Computed values

Task: estimate the ωB97M-V//ωB97X-D3(BJ) result for gaseous NiH(dmap) (dmap: 1-dimethylamino-2-propoxide).
Answer: 2S + 1 of the lowest-energy spin state 3